cubic PSn
functional: r²SCAN+rVV10
energy of formation: 0.0 eV/atom

ReBrCl3 (Pbca)
functional: r²SCAN+rVV10
energy of formation: -0.8 eV/atom

orthorhombic PTa4 (Cmcm), no spin
functional: r²SCAN+rVV10
energy of formation: -0.5 eV/atom

triclinic CrF2MnO (P1)
functional: r²SCAN+U
energy of formation: -2.5 eV/atom

tetragonal Lu4O5 (I4cm)
functional: r²SCAN
energy of formation: -3.5 eV/atom

Hf2TiN4 (C2/m)
functional: r²SCAN
energy of formation: -1.8 eV/atom

monoclinic Fe2GeO5 (Cc)
functional: r²SCAN
energy of formation: -1.7 eV/atom

monoclinic B2CoO6Y (C2/c)
functional: r²SCAN+U
energy of formation: -2.6 eV/atom

PbAl2O4 (Ama2)
functional: r²SCAN
energy of formation: -2.7 eV/atom

Sr3Nb2CS4 (P2/c)
functional: r²SCAN
energy of formation: -1.8 eV/atom

monoclinic HfN5SrY3 (P2_1/m)
functional: r²SCAN
energy of formation: -1.8 eV/atom

hexagonal CoSnTh (P-62m)
functional: PBEsol
energy of formation: -0.6 eV/atom

hexagonal LiNi (P-6m2)
functional: PBEsol
energy of formation: 0.0 eV/atom

rhombohedral InMgN3Zr (R3m)
functional: r²SCAN
energy of formation: -1.0 eV/atom

VSbF8 (P21/c)
functional: r²SCAN+rVV10
energy of formation: -2.8 eV/atom

cubic FeMn3Nb12 (Fm-3)
functional: r²SCAN
energy of formation: 0.0 eV/atom

ZrW2O7 (P21)
functional: r²SCAN+rVV10
energy of formation: -2.7 eV/atom

orthorhombic ordered In0.5Al0.5N (Pna2_1)
functional: r²SCAN
energy of formation: -0.9 eV/atom

orthorhombic Cu3Ga2P4 (Cmcm)
functional: r²SCAN+rVV10
energy of formation: -0.3 eV/atom

Hf4Zr3N (P1)
functional: r²SCAN
energy of formation: -0.5 eV/atom

Hf7Si (P21/m)
functional: r²SCAN
energy of formation: -0.2 eV/atom

Mn4AlSnGe (P1)
functional: r²SCAN
energy of formation: -0.1 eV/atom

monoclinic As2IrMgSe6 (P2_1)
functional: r²SCAN+rVV10
energy of formation: -0.4 eV/atom

monoclinic AsNbO3 (P2_1)
functional: r²SCAN+rVV10
energy of formation: -2.1 eV/atom